Formula, System, Theory, Remark, Result
hydroxylated alpha-Al2O3 (0001) surface with 15.3 bridging OH groups per square nanometre, "reaction O-H* + O-Si(SiCl3)Cl2* → (O)2Si(SiCl3)Cl* + HCl (later ligand exchange; following O-H* + Si2Cl6 → O-Si(SiCl3)Cl2* + HCl; the grafted Si is bonded to one O and two OH of the surface; SiCl3 = trichlorosilyl), 1.37 nm² cell", rev-vdW-DF2//r2SCAN+rVV10, r2SCAN+rVV10 missed its lab check on barriers; a lower path may exist; other bonds change too; the products lie above the transition state; the saddle covers only part of the step, "activation barrier 0.37 eV; overall barrier (largest rise from any state to a later one, desorption included) 0.88 eV"
clean silicon (001) surface with a 2×1 reconstruction, "reaction PH3(g) → PH2* + H* (dissociative adsorption) at the two atoms of one dimer (bare Ge and bare Ge), 2.36 nm² cell", rev-vdW-DF2//r2SCAN+rVV10, r2SCAN+rVV10 missed its lab check on barriers; the adsorbed state is at another site, activation barrier (from the adsorbed state) 1.10 eV
adsorbate-free amorphous HfO2, "etch step HF(g) → F (on 1 Hf) + H (on 1 O) (HF splitting its H-F bond, starting over Hf and O), 1.19 nm² cell", r2SCAN+rVV10, not checked against measurements; no saddle was found; one patch of a glass that a learned potential made; the barrier from the intact adsorbed state is unknown, activation barrier (from the start of the path) 0.00 eV
bare anatase TiO2(101), "etch step *TiCl3 + HCl(g) → *TiCl3-Cl + H (on 1 O) (HCl splitting its H-Cl bond; once the site has reacted with 3 HCl), 1.16 nm² cell", r2SCAN+rVV10, not checked against measurements; a higher saddle may lie on the way; a lower path may exist; the saddle covers only a later part of the step; the saddle may be that of another motion, activation barrier (from the adsorbed state) 0.43 eV; transition-state energy (relative to the separated reactants) -0.28 eV
clean silicon (001) surface with a 2×1 reconstruction, "reaction SiHCl3(g) → SiHCl2* + Cl* (dissociative adsorption; the two halves go to the two atoms of one dimer) at whichever two nearby dimer atoms give the lowest path (bare Si and bare Si), 2.36 nm² cell", HSE06-D3(BJ)//r2SCAN+rVV10, r2SCAN+rVV10 missed its lab check on barriers; a barrierless path may exist, activation barrier (from the adsorbed state) 0.10 eV; transition-state energy (relative to the separated reactants) -0.44 eV; reverse barrier 2.21 eV; overall barrier (largest rise from any state to a later one) 0.10 eV
amorphous SiO2 with 4.1 OH per 100 Å² of surface, "reaction O-H* + RuCpEt(CO)2 → O-Ru(C5H5)(CO)2* + C2H6 (RuCpEt(CO)2 = dicarbonyl(cyclopentadienyl)(ethyl)ruthenium), 1.45 nm² cell", HSE06-D3(BJ)//r2SCAN+rVV10, "r2SCAN+rVV10 missed its lab check on barriers; an approximate top, which may be no true saddle; one patch of a glass that a learned potential made; the slab has a lower form", activation barrier (from the adsorbed state) 1.22 eV; transition-state energy (relative to the separated reactants) 0.06 eV
otherwise H-covered Si(001)-2×1, "reaction SiH2Cl2(g) → SiH2Cl* + Cl* (dissociative adsorption; SiH2Cl goes to the Si atom and Cl to the Sb atom) at the two atoms of one dimer (bare Si and bare Sb), 2.36 nm² cell", r2SCAN+rVV10, this method missed its lab check on barriers; other bonds change too; the surface rearranged as it relaxed, activation barrier (from the start of the path) 0.97 eV; transition-state energy (relative to the separated reactants) 0.63 eV; reverse barrier 0.68 eV; overall barrier (largest rise from any state to a later one) 0.97 eV
otherwise hydrogen-covered 4H-SiC(000-1), "reaction SiH2(g) + CH3* → CH2(SiH3)* (insertion in a surface bond) at a surface C atom, a neighbouring C bears H, 0.98 nm² cell", rev-vdW-DF2//r2SCAN+rVV10, not checked against measurements, activation barrier (from the adsorbed state) 0.75 eV; reverse barrier 2.48 eV
clean germanium (001) surface with a 2×1 reconstruction, "reaction Ge2H6(g) → Ge2H5* + H* (dissociative adsorption) at neighbouring atoms of two dimers in one row (bare Ge and bare Ge), 2.56 nm² cell", HSE06-D3(BJ)//r2SCAN+rVV10, r2SCAN+rVV10 missed its lab check on barriers, activation barrier (from the adsorbed state) 0.63 eV; transition-state energy (relative to the separated reactants) -0.16 eV; reverse barrier 1.63 eV; overall barrier (largest rise from any state to a later one) 0.63 eV
bare copper(111), "reaction CH3O3S* → CH3O2S* + O* at a full inhibitor layer of methanesulfonic acid (bound by MeSO3H → CH3SO3* + ½ H2; 5.4 per nm²), 1.48 nm² cell", RPBE//r2SCAN+rVV10, r2SCAN+rVV10 missed its lab check on layers' densities and losses; other bonds change too; the initial surface has a lower form, activation barrier 1.62 eV
clean (111) surface of Rh, "reaction SiH3* → SiH2* + H* (further dissociation; following SiH4 → SiH3* + H*; the grafted Si is bonded to three Rh of the surface), 0.99 nm² cell", RPBE//r2SCAN+rVV10, "not checked against measurements; a higher saddle may lie on the way; a ligand had already left the adsorbed group, unlike in the equation; its electronic state is in doubt; r2SCAN+rVV10's magnetism here may be an artefact; the starting fragment isn't quite the equation's", activation barrier 0.47 eV; reverse barrier 0.22 eV
bare TiN(100), "reaction [C6H6N]* + TiCl4 → Cl* + [C6H6N]TiCl3 at a full inhibitor layer of aniline (bound by aniline → C6H6N* + ½ H2; 4.5 per nm²), 1.78 nm² cell", optB88-vdW//r2SCAN+rVV10, "not checked against measurements; from a constrained structure, not a true saddle; its electronic state is in doubt; the true top may be higher", activation barrier (from the adsorbed state) 2.55 eV
"OH-covered Cu2O(100) (5.6 bridging OH per nm²), a model for native Cu oxide", "reaction [C2H5O]* + MoCl5 → Cl* + [C2H5O]MoCl4 at a full inhibitor layer of ethanol (bound by EtOH + OH* → C2H5O* + H2O; 5.6 per nm²), 1.43 nm² cell", optB88-vdW//r2SCAN+rVV10, "not checked against measurements; from a constrained structure, not a true saddle; the adsorbed precursor is ionized, so this holds only at about one per cell", activation barrier (from the adsorbed state) 1.12 eV
amorphous Ta2O5 with 4.7 OH per 100 Å² of surface, "reaction C3H9Si* + H2O → C3H10OSi + H* at a full inhibitor layer of (dimethylamino)trimethylsilane (bound by SiMe3(NMe2) + H* → SiC3H9* + C2H7N; 3.9 per nm²), 1.27 nm² cell", HSE06-D3(BJ)//r2SCAN+rVV10, r2SCAN+rVV10 missed its lab check on layers' densities and losses; a higher saddle may lie on the way; one patch of a glass that a learned potential made; the slab has a lower form, activation barrier (from the adsorbed state) 1.77 eV; transition-state energy (relative to the separated reactants) 1.11 eV
"NH2/NH-terminated amorphous Si3N4 (4.3 NH2/nm², 4.3 NH/nm²)", "reaction WF6 → WF5* + F* (opening one of the surface's Si-N bonds), 1.16 nm² cell", r2SCAN+rVV10, this method missed its lab check on barriers; a higher saddle may lie on the way; an unconfirmed saddle; its edge-sharing tetrahedra may be unusually reactive; one patch of a glass that a learned potential made; the adsorbed molecule has a nearly broken bond; the slab has a lower form, activation barrier (from the adsorbed state) 0.83 eV
bare molybdenum(110), "reaction SiMe3(NMe2) → C5H14NSi* + H* (by C-H scission; SiMe3(NMe2) = (dimethylamino)trimethylsilane), 1.12 nm² cell", rev-vdW-DF2//r2SCAN+rVV10, r2SCAN+rVV10 missed its lab check on barriers, activation barrier (from the adsorbed state) 0.40 eV; transition-state energy (relative to the separated reactants) -0.70 eV
low-k organosilicate glass (SiCOH) with a 1:1 CH3:Si ratio (Si22C22O33H66 supercell), "reaction Si-O + H2O → Si-OH + H-O of one molecule with one Si-O bond, at the bond with the lowest transition state found", r2SCAN on r2SCAN+rVV10 geometries, "barely checked against measurements; the glass is a bond-switching model; probably about 0.2 eV too low, to judge by coupled cluster on molecules", activation barrier (from the molecule's lowest state beside the bond) 1.29 eV
amorphous InGaZnO4 with 6.9×10¹⁴ OH/cm², "reaction O-In(acac)2* + H2O → O-In(OH)(acac)* + Hacac (co-reactant's ligand exchange; following O-H* + In(acac)3 → O-In(acac)2* + Hacac; the grafted In is bonded to two O of the surface), 1.16 nm² cell", HSE06-D3(BJ)//r2SCAN+rVV10, r2SCAN+rVV10 missed its lab check on barriers; a higher saddle may lie on the way; one patch of a glass that a learned potential made, "activation barrier (from the adsorbed state) 1.06 eV; transition-state energy (relative to the separated reactants) 0.12 eV; reverse barrier (from an intermediate) 0.14 eV; overall barrier (largest rise from any state to a later one, desorption included) 2.19 eV"
Ir(111) bearing 8.8 terrace F per nm², "etch step *IrF4 + *F → IrF5(g) (the Ir is an adatom, and takes F from the terrace), 1.02 nm² cell", RPBE//r2SCAN+rVV10, not checked against measurements; its electronic state is in doubt, activation barrier (from the start of the path) 0.57 eV; reverse barrier (from the adsorbed products) 0.15 eV
AlN(10-10) with full NH2 coverage of the surface Al sites and full H coverage of the surface N sites (one per site), "reaction N-AlEt2* + NH3 → N-AlEt(NH2)* + C2H6 (co-reactant's ligand exchange; following N-H* + AlEt3 → N-AlEt2* + C2H6; the grafted Al is bonded to one N and one NH2 of the surface), 0.93 nm² cell", r2SCAN+rVV10, this method missed its lab check on barriers; a higher saddle may lie on the way, activation barrier (from the adsorbed state) 1.39 eV; transition-state energy (relative to the separated reactants) 0.96 eV; reverse barrier (from the adsorbed products) 1.96 eV
"Si(001)-(2×1)-H surface, one P atom located just below the surface reaction site", "reaction Si3H8(g) + H* → SiH3* + Si2H6(g) (exchange with a surface group; the molecule's Si atom gives one of its own H atoms to the leaving group, and takes the surface's) at a surface Si atom, 2.36 nm² cell", r2SCAN+rVV10, not checked against measurements; its electronic state is in doubt; other bonds change too, "activation barrier (from the adsorbed state) 1.70 eV; transition-state energy (relative to the separated reactants) 1.27 eV; reverse barrier (from the adsorbed products) 1.78 eV; overall barrier (largest rise from any state to a later one, desorption included) 1.70 eV"
Hf2Si2O5N2 glass, "reaction Si-O + H2O → Si-OH + H-O of one molecule with one Si-O bond, at one 1.59 Å bond picked as typical, with the attacked Si bonded to 3 O and 1 N, and the leaving O to 2 Si at an angle of 171° to the bond", rev-vdW-DF2 on r2SCAN+rVV10 geometries, "barely checked against measurements; a learned potential made the glass; other bonds change too; probably about 0.2 eV too low, to judge by coupled cluster on molecules; the search is unsure in glasses with a metal; the highest of 2 saddles; includes the molecule's move from another atom, where it may react more easily; the attacked bond doesn't fully break; a higher saddle may lie on the way", activation barrier (from the molecule's lowest state beside the bond) 2.67 eV
bare platinum(111), "reaction Mo(MeCp)(CO)2(NO) → Mo(MeCp)(CO)(NO)* + CO* (Mo(MeCp)(CO)2(NO) = dicarbonyl(methylcyclopentadienyl)(nitrosyl)molybdenum), 1.07 nm² cell", RPBE//r2SCAN+rVV10, r2SCAN+rVV10 missed its lab check on barriers; a lower path may exist; its electronic state is in doubt, activation barrier (from the adsorbed state) 0.30 eV; transition-state energy (relative to the separated reactants) -0.26 eV
Cl-covered Ge(001)-2×1, "reaction GeH4(g) + Cl* → H* + GeH3Cl(g) (exchange with a surface group; the two bonds swap partners) at a surface Sn atom next to Ge, 2.56 nm² cell", ωB97M-V//r2SCAN+rVV10, not checked against measurements, "activation barrier (from the adsorbed state) 1.44 eV; transition-state energy (relative to the separated reactants) 1.20 eV; reverse barrier (from the adsorbed products) 1.42 eV; overall barrier (largest rise from any state to a later one, desorption included) 1.44 eV"
clean GaN(10-10) with its in-plane lattice constants changed by +3.0%, "reaction NH3(g) → NH2* + H* (dissociative adsorption; NH2 goes to the Ga atom and H to the N atom) at two bonded surface atoms (bare Ga and bare N), 1.40 nm² cell", RPBE//r2SCAN+rVV10, r2SCAN+rVV10 missed its lab check on barriers, activation barrier (from the adsorbed state) 0.73 eV; transition-state energy (relative to the separated reactants) -0.24 eV; reverse barrier 1.12 eV
clean Si(001)-2×1 whose outermost atomic layer is Ge, "reaction P (adatom) + Ge (top layer) → P (top layer) + Ge (adatom) (an adatom's exchange into the top layer), 2.36 nm² cell", HSE06-D3(BJ)//r2SCAN+rVV10, not checked against measurements; its electronic state is in doubt, activation barrier 0.70 eV; reverse barrier 0.90 eV